Within r²SCAN+U, Na5Mn6Pd12O36 [No. 8] is found to have a formation enthalpy of -1.1 eV/atom.

Rb6I3Cl [No. 167] was studied in r²SCAN+rVV10, where its formation enthalpy equals -1.4 eV/atom.

Mn2SeO6 [P312] was studied in r²SCAN+U, where its formation enthalpy equals -1.4 eV/atom.

TlBiF4 [No. 31] was studied in r2SCAN meta-GGA, where its formation enthalpy equals -2.4 eV/atom.